single Ag adatom on Si(111), with one CH3 on each top Si atom, prior to any reaction with the substrate
functional: PBEsol
remark: the same calculation in r2SCAN+rVV10 missed its lab check
binding energy relative to the free atom (positive = bound): 0.14 eV